DFT results

Task: estimate the HSEsol result for a sheet of NbMo2Se6 (Cm) (2 layers).
Answer: density of electronic states g(E) within roughly 0.2 eV on either side of the Fermi level 0.352 states/eV per atom

Task: estimate the HSE result for the (101) surface of CaZn4Al2 (I4/mmm) (12.3 Å film) (remark: doubtful).
Answer: density of electronic states g(E) within roughly 0.2 eV on either side of the Fermi level 0.373 states/eV per atom

Task: estimate the r²SCAN result for a thin (001)-oriented layer of Ge₆NbTi₂ (t_film ≈ 14 Å, surface ∥ parent {0001}_hex).
Answer: density of electronic states g(E) within roughly 0.2 eV on either side of the Fermi level 0.641 states/eV per atom

Task: estimate the GGA-PBEsol result for Au₅Pt₄ (#139).
Answer: density of electronic states g(E) within roughly 0.2 eV on either side of the Fermi level 0.755 states/eV per atom

Task: estimate the HSE result for the (110) surface of CHf₄N (#109) (5.3 Å slab).
Answer: density of electronic states g(E) within roughly 0.2 eV on either side of the Fermi level 0.545 states/eV per atom

Q: What does rVV10 give for a thin (10-11)-oriented layer of B₂V (~8 Å thick, outermost V replaced by Ta)?
A: The density of electronic states g(E) within roughly 0.2 eV on either side of the Fermi level is 0.308 states/eV per atom.

Q: What does HSE give for the (10-10) surface of Sc6ZnBi2 (P-62m) (6.7 Å film)?
A: The density of electronic states g(E) within roughly 0.2 eV on either side of the Fermi level is 0.543 states/eV per atom.

Q: What does HSEsol give for Mo₃Ta₃W₂ (#71)?
A: The density of electronic states g(E) within roughly 0.2 eV on either side of the Fermi level is 0.397 states/eV per atom.

Q: What does HISS give for a thin (001)-oriented layer of N₃Sc₂Zr (thickness ≈ 10 Å, indexed as {110} in the underlying cubic cell, In substituted for the outermost Sc)?
A: The density of electronic states g(E) within roughly 0.2 eV on either side of the Fermi level is 0.164 states/eV per atom.

Task: estimate the HSE12s result for the (100) surface of CaPt2GaSi (P4/nmm) (4.1 Å film) (remark: doubtful).
Answer: density of electronic states g(E) within roughly 0.2 eV on either side of the Fermi level 0.421 states/eV per atom

Q: What does PBEsol+SOC give for the (100) surface of FePt₃ (#139) (3.9 Å slab)?
A: The density of electronic states g(E) within roughly 0.2 eV on either side of the Fermi level is 1.222 states/eV per atom, the maximum spin magnetic moment on a single atom is 3.249 μ_B and the maximum absolute site-resolved orbital moment m_orb is 0.085 μ_B.

Task: estimate the DFT-LDA result for the (11-20) surface of WRuB4 (P-6m2) (8.7 Å film).
Answer: density of electronic states g(E) within roughly 0.2 eV on either side of the Fermi level 0.431 states/eV per atom

Q: What does r²SCAN give for the (111) surface of Mg₂OSc₆ (#225) (20.8 Å slab)?
A: The density of electronic states g(E) within roughly 0.2 eV on either side of the Fermi level is 0.950 states/eV per atom.

Task: estimate the GGA-PBEsol result for the (100) surface of Y2PdGe (P21/m) (10.8 Å film).
Answer: density of electronic states g(E) within roughly 0.2 eV on either side of the Fermi level 0.372 states/eV per atom

Q: What does optB88-vdW give for the (110) surface of AlIr₂Zn (#225) (10.6 Å slab) (remark: doubtful)?
A: The density of electronic states g(E) within roughly 0.2 eV on either side of the Fermi level is 0.490 states/eV per atom.

Q: What does r²SCAN give for Ag2Te2Se (C2/m)?
A: The density of electronic states g(E) within roughly 0.2 eV on either side of the Fermi level is 0.518 states/eV per atom.